Calculated properties

compound	case	method	remark	top of the ALD temperature window over a 50 to 400 °C sweep [°C]
thermal ALD of Pt on Pt(111) from Pt(CH3)2(CO)2, then O2	doses: 10 Pa for 2 s then 100 Pa for 10 s, with 5 s purges	a mean-field microkinetic model on rev-vdW-DF2 (worse than guessing on published processes)	this model missed its lab check; the model has no sink for the precursor's carbon, so any that stays limits growth; no sign that the precursor is stable; saturation is unsure, as dense layers rebuild the surface; rests on which adsorbates are assumed to crowd each other; the precursor may go on decomposing, so the real window may end far lower; the film may be impure	400
ruthenium deposition on the (10-11) face of ruthenium by thermal ALD with successive exposures to Ru(2,4-dimethylpentadienyl)(EtCp) and H2O	doses: 10 Pa for 2 s then 100 Pa for 10 s, with 5 s purges, dmpd: 2,4-dimethylpentadienyl	a mean-field microkinetic model on optB88-vdW//rev-vdW-DF2 (worse than guessing on published processes)	this model missed its lab check; the model has no sink for the precursor's carbon, so any that stays limits growth; no sign that the precursor is stable	400
Ir(211) surface under thermal ALD of Ir with Ir(CH2CHCH2)(CO)3, O3 and H2 supplied in turn	doses: 10 Pa for 2 s then 100 Pa for 10 s then 100 Pa for 10 s, with 5 s purges	a mean-field microkinetic model on optB88-vdW//rev-vdW-DF2 (worse than guessing on published processes)	this model missed its lab check; every site acts as a step edge in the model; the precursor already loosens a ligand as it lands; the model has no sink for the precursor's carbon, so any that stays limits growth; no sign that the precursor is stable; near this end, growth that counts as self-limited may still rise with the dose	75
Rh(100) surface under thermal ALD of Rh with Rh(CH2CHCH2)3, O2 and H2 supplied in turn	doses: 10 Pa for 2 s then 100 Pa for 10 s then 100 Pa for 10 s, with 5 s purges	a mean-field microkinetic model on rev-vdW-DF2 (worse than guessing on published processes)	this model missed its lab check; the precursor already loosens a ligand as it lands; the model has no sink for the precursor's carbon, so any that stays limits growth; no sign that the precursor is stable; saturation is unsure, as dense layers rebuild the surface; the precursor may go on decomposing, so the real window may end far lower; the film may be impure	400
thermal ALD of MoSi2 on Mo/Si-terminated tetragonal MoSi2(110) from MoF6, then Si2H6	doses: 10 Pa for 2 s then 100 Pa for 10 s, with 5 s purges	a mean-field microkinetic model on optB88-vdW//rev-vdW-DF2 (worse than guessing on published processes)	this model missed its lab check; some by-products' volatility is assumed; saturation is unsure, as dense layers rebuild the surface; the window has gaps; a dose's limit may be the assumed depth at some temperatures	400
thermal ALD of TiSi2 by sequential Ti(CH3)Cl3, then SiHCl3, then H2 exposures on Si/Ti-terminated C54-type TiSi2(131) (axes ordered a < b < c)	doses: 10 Pa for 2 s then 100 Pa for 10 s then 100 Pa for 10 s, with 5 s purges	a mean-field microkinetic model on optB88-vdW//rev-vdW-DF2 (worse than guessing on published processes)	this model missed its lab check; growth from the precursor alone may be false; the model has no sink for the precursor's carbon, so any that stays limits growth; no sign that the precursor is stable; some by-products' volatility is assumed; saturation is unsure, as dense layers rebuild the surface	275
thermal ALD of Ni on Ni(111) using sequential pulses of Ni(acac)2, HI and H2	doses: 10 Pa for 2 s then 100 Pa for 10 s then 100 Pa for 10 s, with 5 s purges, acac: acetylacetonate	a mean-field microkinetic model on rev-vdW-DF2 (worse than guessing on published processes)	this model missed its lab check; may miss an oxide, with no Hubbard U; the model has no sink for the precursor's carbon, so any that stays limits growth; no sign that the precursor is stable; rests on which adsorbates are assumed to crowd each other; the precursor may go on decomposing, so the real window may end far lower; the film may be impure; by-products leave only because the model's crowding weakens their binding	375